DFT results

monoclinic MnFeO<sub>2</sub>(OH)<sub>2</sub> (Cc) was studied in a study of an altermagnet's splitting in HSE06 (with r²SCAN+U's k-mesh correction), where its mean altermagnetic splitting in HSE06 equals 0.079 eV.